First-principles data

Sc3RuIn3Ge2 [P-62m]; r²SCAN; electrons per atom (filled shells, In 5p) 2.2; band centre from the Fermi level (filled shells, In 5p) -3.57 eV; electrons per atom (filled shells, Ge 4s) 1.3; band centre from the Fermi level (filled shells, Ge 4s) -9.04 eV; electrons per atom (filled shells, Ge 4p) 3.3; band centre from the Fermi level (filled shells, Ge 4p) -3.07 eV
BaAgIn2Ge [I4mm]; r²SCAN; electrons per atom (filled shells, Ba 5p) 6.0; band centre from the Fermi level (filled shells, Ba 5p) -13.96 eV; electrons per atom (filled shells, Ag 4d) 9.8; band centre from the Fermi level (filled shells, Ag 4d) -5.24 eV; electrons per atom (filled shells, In 5s) 1.3; band centre from the Fermi level (filled shells, In 5s) -5.25 eV
LaTiGe [I4/mmm]; r²SCAN; electrons per atom (filled shells, La 5d) 2.2; band centre from the Fermi level (filled shells, La 5d) -1.65 eV; electrons per atom (filled shells, La 4f) 0.1; band centre from the Fermi level (filled shells, La 4f) -1.25 eV; electrons per atom (filled shells, Ti 3d) 2.8; band centre from the Fermi level (filled shells, Ti 3d) -1.34 eV
NaVOF4·H2O [Pna21]; r²SCAN; electrons per atom (filled shells, F 2p) 5.6; band centre from the valence band top (filled shells, F 2p) -2.10 eV
C26H32Cd2N6O12 [P-1]; r²SCAN+rVV10; electrons per atom (filled shells, C 2p) 2.7; band centre from the valence band top (filled shells, C 2p) -4.47 eV; electrons per atom (filled shells, O 2p) 4.9; band centre from the valence band top (filled shells, O 2p) -3.06 eV
Y2CuSn [P21/m]; r²SCAN; electrons per atom (filled shells, Y 4d) 2.0; band centre from the Fermi level (filled shells, Y 4d) -1.79 eV; electrons per atom (filled shells, Cu 3d) 9.7; band centre from the Fermi level (filled shells, Cu 3d) -3.13 eV; electrons per atom (filled shells, Sn 5s) 1.4; band centre from the Fermi level (filled shells, Sn 5s) -7.69 eV
V4GaSnC2 [P-6m2]; r²SCAN; electrons per atom (filled shells, Sn 5s) 1.4; band centre from the Fermi level (filled shells, Sn 5s) -8.30 eV; electrons per atom (filled shells, Sn 5p) 2.8; electrons per atom (filled shells, C 2p) 3.3; band centre from the Fermi level (filled shells, C 2p) -4.62 eV
BiAlS2 [P3m1]; r²SCAN+rVV10; electrons per atom (filled shells, Bi 6s) 1.9; band centre from the Fermi level (filled shells, Bi 6s) -11.00 eV; electrons per atom (filled shells, Bi 6p) 2.7; band centre from the Fermi level (filled shells, Bi 6p) -3.26 eV; electrons per atom (filled shells, Al 3p) 1.7; electrons per atom (filled shells, S 3p) 4.7
RbCrMo2O8 [P-3m1]; r²SCAN+U; electrons per atom (filled shells, O 2p) 4.8; band centre from the valence band top (filled shells, O 2p) -2.85 eV
Y2TeS [R3m]; r²SCAN+rVV10; electrons per atom (filled shells, Y 4d) 2.2; electrons per atom (filled shells, Te 5s) 1.6; band centre from the Fermi level (filled shells, Te 5s) -12.59 eV; electrons per atom (filled shells, Te 5p) 4.5; band centre from the Fermi level (filled shells, Te 5p) -4.16 eV; electrons per atom (filled shells, S 3p) 4.6
La2BiInO7 [Imma]; r²SCAN; electrons per atom (filled shells, Bi 6p) 1.1; band centre from the valence band top (filled shells, Bi 6p) -4.30 eV; electrons per atom (filled shells, In 5s) 0.6; band centre from the valence band top (filled shells, In 5s) -4.54 eV; electrons per atom (filled shells, In 5p) 0.7; band centre from the valence band top (filled shells, In 5p) -2.90 eV
C13H11FeN2O9 [P-1]; r²SCAN+rVV10; electrons per atom (filled shells, C 2p) 2.6; band centre from the valence band top (filled shells, C 2p) -5.30 eV; electrons per atom (filled shells, O 2p) 4.8; band centre from the valence band top (filled shells, O 2p) -3.42 eV
Sc2Ga2Te [R-3m]; r²SCAN; electrons per atom (filled shells, Te 5s) 1.7; band centre from the Fermi level (filled shells, Te 5s) -12.23 eV; electrons per atom (filled shells, Te 5p) 4.6; band centre from the Fermi level (filled shells, Te 5p) -3.84 eV
TiInBi [Ima2]; r²SCAN; electrons per atom (filled shells, Ti 3d) 2.9; band centre from the Fermi level (filled shells, Ti 3d) -1.41 eV; electrons per atom (filled shells, In 5s) 1.4; band centre from the Fermi level (filled shells, In 5s) -5.04 eV; electrons per atom (filled shells, In 5p) 2.0; electrons per atom (filled shells, Bi 6s) 1.7
Ni14SnSb [P4/mmm]; r²SCAN; electrons per atom (filled shells, Sb 5s) 1.6; band centre from the Fermi level (filled shells, Sb 5s) -11.03 eV; electrons per atom (filled shells, Sb 5p) 3.6; band centre from the Fermi level (filled shells, Sb 5p) -5.40 eV
Tl2CaNpS4 [P2/m]; r²SCAN+rVV10; electrons per atom (filled shells, S 3p) 4.7; band centre from the valence band top (filled shells, S 3p) -2.32 eV
BaB2Se6 [Cmce]; r²SCAN; electrons per atom (filled shells, Ba 5p) 6.0; band centre from the valence band top (filled shells, Ba 5p) -13.11 eV; electrons per atom (filled shells, B 2p) 2.3; electrons per atom (filled shells, Se 4p) 4.3; band centre from the valence band top (filled shells, Se 4p) -2.77 eV
MnFe3(PO4)4 [Pc]; r²SCAN+U; electrons per atom (filled shells, Mn 3d) 4.9; band centre from the valence band top (filled shells, Mn 3d) -3.24 eV; electrons per atom (filled shells, Fe 3d) 5.6; band centre from the valence band top (filled shells, Fe 3d) -5.91 eV; electrons per atom (filled shells, P 3p) 1.0; band centre from the valence band top (filled shells, P 3p) -5.34 eV
Ti2V4In3C3 [C2/c]; r²SCAN; electrons per atom (filled shells, Ti 3d) 2.9; band centre from the Fermi level (filled shells, Ti 3d) -2.58 eV; electrons per atom (filled shells, V 3d) 3.9; band centre from the Fermi level (filled shells, V 3d) -2.46 eV; electrons per atom (filled shells, In 5s) 1.1; band centre from the Fermi level (filled shells, In 5s) -5.99 eV
Ba2HfZrS6 [Fm-3m]; r²SCAN+rVV10; electrons per atom (filled shells, Ba 5p) 6.0; band centre from the valence band top (filled shells, Ba 5p) -12.84 eV; electrons per atom (filled shells, Hf 5d) 2.8; electrons per atom (filled shells, Zr 4d) 2.7; electrons per atom (filled shells, S 3p) 4.9; band centre from the valence band top (filled shells, S 3p) -2.37 eV
CaLaPt2Ga2 [P-3m1]; r²SCAN; electrons per atom (filled shells, Ga 4s) 1.4; band centre from the Fermi level (filled shells, Ga 4s) -6.54 eV; electrons per atom (filled shells, Ga 4p) 2.3; band centre from the Fermi level (filled shells, Ga 4p) -2.64 eV
KNa2Zn2F7 [I4/mmm]; r²SCAN; electrons per atom (filled shells, K 3p) 6.0; band centre from the valence band top (filled shells, K 3p) -11.02 eV; electrons per atom (filled shells, Zn 3d) 10; band centre from the valence band top (filled shells, Zn 3d) -3.20 eV; electrons per atom (filled shells, F 2p) 5.8; band centre from the valence band top (filled shells, F 2p) -2.70 eV
Y2Ni2Sn [P4/mbm]; r²SCAN; electrons per atom (filled shells, Y 4d) 2.2; band centre from the Fermi level (filled shells, Y 4d) -2.32 eV; electrons per atom (filled shells, Ni 3d) 8.9; band centre from the Fermi level (filled shells, Ni 3d) -1.74 eV; electrons per atom (filled shells, Sn 5s) 1.4; band centre from the Fermi level (filled shells, Sn 5s) -7.83 eV
Nb4VGe3 [I4/mcm]; r²SCAN; electrons per atom (filled shells, Ge 4p) 2.9; band centre from the Fermi level (filled shells, Ge 4p) -3.77 eV